DFT results

Task: estimate the r2SCAN+rVV10 result for the reaction I* + H* → HI(g) (recombinative desorption) at the two atoms of one dimer (Si-I and Si-H) on 2×1-reconstructed Si(001) with all other surface sites terminated by Cl (periodic cell with a 2.36 nm² cross section).
Answer: change in outward dipole moment per cell from the pre-reaction to the post-reaction surface (any gaseous product removed) -0.04 e Å

Q: What does r2SCAN+rVV10 give for the etch step (*Ge)GeCl3 → *GeCl + GeCl2(g) (GeCl2 leaving; once the site has reacted with 2 HCl) on Ge(111) with a monolayer of H (one on each outermost Ge atom) (periodic slab with a lateral area of 1.25 nm²)?
A: The change in outward dipole moment per cell from the initial surface to the transition state is -0.69 e Å and the charge q on the reacting Cl at the TS geometry by Hirshfeld partitioning is -0.19 e.